First-principles data

At the r2SCAN with HSE06 band edges level, interstitial Au in ferroelectric LiTaO3 [R3c] (remark: a lower state may be missing; spin-orbit coupling matters here, and is left out; less sure for a partly filled d or f shell; an unsure finite-size correction; the host's gap is unsure; the guest may have taken a host atom's site) shows a charge-state transition level (5+/4+) referenced to the VBM of 1.72 eV and a charge-state transition level (5+/4+) under the CBM of 3.71 eV.
According to RPBE-D3//r2SCAN+rVV10, SiHMe3 adsorbed on aminated monoclinic HfO2(001), with 3.8 bridging NH2 and 3.8 bridging OH per nm² (coverage 0.95 per nm², intact) (remark: not checked against measurements; the surface is metastable, as it has a lower form) has a ΔE_ads (negative means binding) of -0.57 eV.
At the rev-vdW-DF2 level, an adatom of Ni on free-standing monolayer WS2 (2H) under 4% biaxial tension (remark: not checked against measurements) shows a binding energy of the free neutral atom to the sheet (positive if bound) of 3.31 eV.
At the r²SCAN level, an In atom (bonded to 6 O; 2.62 Å from the defect) at interstitial H (charge -1; as a hydroxyl; nearest metals In at 2.5 Å, In at 2.6 Å, In at 2.8 Å, In at 2.9 Å and In at 3.0 Å) in a-In2O3 (remark: not checked against measurements; a learned potential made the glass; it may ionize in a larger cell; metals trap two of the electrons, and in HSE06 such forms are almost never as stable as charge +1; includes a lasting rearrangement of the glass; without the cell's charged background, about 0.2 eV higher per unit of positive charge; with the core hole its sign may differ) shows an initial-state In 1s core-level binding energy shift relative to the In average in the defect-free film of -0.20 eV and a ΔEB(In 1s, initial state) with respect to the same site in the defect-free cell of -0.43 eV.
At the optB88-vdW//rev-vdW-DF2 level, the reaction CHOH* → HCO* + H* on Mo/Si-terminated tetragonal MoSi2(110) (remark: not checked against measurements) shows a reaction energy relative to isolated adsorbed species, without coadsorbate interactions of -1.03 eV.
At the r2SCAN+rVV10 level, a surface Mo atom (bonded to H and 10 Mo, and to C of the adsorbate; level with the adsorbate-free surface's top heavy atom; one of 3 alike) beside intact adsorbed Hf(MeCp)2Me(OMe) on clean Mo(110) (coverage 0.65 per nm²) (remark: partly dissociated, with a bond stretched by over 18%; at best metastable, as a reacted form is lower) shows a Mo-H bond distance of 1.96 Å, a smallest bond length d(Mo–Mo) of 2.64 Å, a largest bonded Mo–Mo distance of 3.15 Å and a Mo–C(ads) bond length of 2.46 Å.
According to r²SCAN, Ni→Al substitution (Ni in place of Al) at the Σ3 (112)[1-10] symmetric tilt GB in CsCl-structure IrAl (substituting on the most compressed Al site, one solute atom per 0.88 nm²) (remark: not checked against measurements) has a bulk-to-segregation-site energy difference for the solute, substitutional in bulk IrAl as reference (negative = exothermic segregation) of 0.26 eV.
According to r2SCAN+rVV10//rev-vdW-DF2, H2* → 2 H* on Al/Ni-terminated NiAl(110) at 14.9 H nm⁻² precoverage (0.94 nm² cell) (remark: the same calculation in rev-vdW-DF2 missed its lab check on clean surfaces' barriers; DFT didn't follow the whole path) has an activation energy (Ea) relative to the adsorbed reactant state of 0.37 eV and an apparent activation barrier, referenced to the gas-phase reactant of 0.27 eV.
According to transition-state theory on RPBE with r2SCAN+rVV10's prefactor, a single Co adatom at a close-packed step of Pt(100) (remark: the same calculation in r2SCAN+rVV10 missed its lab check on barriers) has a k_hop,down per path (T = 25 °C) of 0.00035 s⁻¹, a k_hop,down per path (T = 100 °C) of 0.61 s⁻¹, a k_hop,down per path (T = 250 °C) of 3000 s⁻¹ and a k_hop,down per path (T = 400 °C) of 340000 s⁻¹.
According to HISS, S on N's site near the interface of SiO2 on the polar faces of GaN (3.9 Å into the GaN from interface 1, the Ga face, (0001), of GaN against SiO2) (remark: one site in one model; the same calculation in HSE06 missed its lab check) has a defect transition level (+1/-1) above EV of GaN of 3.91 eV.
At the DD-r2SCAN level, P on the Si site neighboring O at an interstitial site in beta-Si3N4 (net spin 0 μB at charge +1 and 1 μB at charge 0, in a metastable form at charge +1) (remark: it has rearranged away from the named sites; the pair isn't bound at some charges) shows a charge-state transition level (+/0) referenced to the VBM of 0.73 eV and a charge-state transition level (+/0) under the CBM of 6.22 eV.
At the r²SCAN level, a Zn atom (bonded to 3 O; to 4 O without the defect; 1.92 Å from the defect) at an O vacancy (charge 0; the missing O was bonded to 1 In, 1 Ga and 2 Zn; nearest metals Zn at 1.8 Å, In at 1.9 Å, Zn at 1.9 Å, Ga at 2.5 Å and Zn at 3.4 Å) in amorphous In-Ga-Zn oxide (In:Ga:Zn = 1:1:2) (remark: not checked against measurements; a learned potential made the glass; with the core hole its sign may differ) shows an initial-state Zn 1s core-level binding energy shift relative to the Zn average in the defect-free film of 0.85 eV and a ΔEB(Zn 1s, initial state) with respect to the same site in the defect-free cell of 0.66 eV.